Calculated properties

DFT-HSE06 run on Ca5Pt2Sn (I4/mcm, #140), on the lattice of Sr5Pt2Sn finished: theoretical band-gap energy = 0.0 eV
HSEsol run on Rb3KCd2Pb2 (Pm, #6) finished: theoretical band-gap energy = 0.4 eV
GW (G₀W₀@r2SCAN) run on ZnSnAsP (I212121, #24) finished: theoretical band-gap energy = 1.1 eV
DFT-HSE06 run on HfIr (P4/mmm, #123), on the lattice of NbIr finished: theoretical band-gap energy = 0.0 eV
DFT-HSE06 run on NiOF3 (C2/m, #12) (remark: doubtful: the run may have ended in a false, metastable or unconverged electronic or spin state) finished: theoretical band-gap energy = 0.2 eV
DFT-HSE06 run on tantalum hemicarbide (I4/mcm, #140) finished: theoretical band-gap energy = 0.0 eV; vs experimental value: Ta2C (hexagonal L'3 type, P63/mmc): band gap 0 eV (a metal, no gap)
GW (G₀W₀@HSE06) run on KYHfTiO6 (F-43m, #216), at 2 GPa finished: theoretical band-gap energy = 4.3 eV
DFT (LDA) run on MgZn3C4N8 (R-3m) finished: theoretical band-gap energy = 1.9 eV
DFT-PBEsol run on In4B2Sb3As3 (P-4m2) finished: theoretical band-gap energy = 0.0 eV
HSE06+D3 run on C18H8N4O2 (C2/m), at 0.5 GPa finished: theoretical band-gap energy = 2.8 eV
DFT-PBEsol run on Pd5ZnAl2 (Cmmm) finished: theoretical band-gap energy = 0.0 eV
DD-PBE0 run on C22H18O2 (P-1, #2), at 2 GPa finished: theoretical band-gap energy = 4.1 eV
SOGGA run on ScTiHf2Pd12 (I4/mmm, #139), -1.5% uniaxial strain along [100], other dimensions held finished: theoretical band-gap energy = 0.0 eV
WC run on In2SSe2 (Immm), on the lattice of Sc2SSe2 finished: theoretical band-gap energy = 0.0 eV
DFT-PBEsol run on Ba5SrLa2In8 (I4/mmm, #139), +1% biaxial strain in the (100) plane finished: theoretical band-gap energy = 0.0 eV
sX-LDA run on ScPb2TaO6 (P4/mbm), -3% uniaxial strain along [100], other dimensions held finished: theoretical band-gap energy = 2.3 eV
HSE06+D3 run on La2SnI2 (R-3m, #166) finished: theoretical band-gap energy = 0.6 eV
DFT-HSE06 run on Ag2CrS2F (P-3m1, #164), spins parallel finished: theoretical band-gap energy = 1.5 eV
DD-r2SCANH run on Pb2CN2Cl2 (C2/m) finished: theoretical band-gap energy = 3.8 eV
HSE12 run on WCo4Rh4 (Cm, #8) finished: theoretical band-gap energy = 0.0 eV
DFT-HSE06 run on WCo2Cu (I4/mmm, #139) finished: theoretical band-gap energy = 0.0 eV
DFT (LDA) run on Mg2ZnHgSe4 (Cm, #8), +2% uniaxial strain along [100] finished: theoretical band-gap energy = 0.8 eV
DFT-PBEsol run on CoGaGe (Pnma, #62) finished: theoretical band-gap energy = 0.0 eV
DFT-r2SCAN run on cubic Heusler Mn3Ge finished: theoretical band-gap energy = 0.0 eV; vs experimental value: Mn3Ge (phase not stated): band gap 0 eV (a metal, no gap)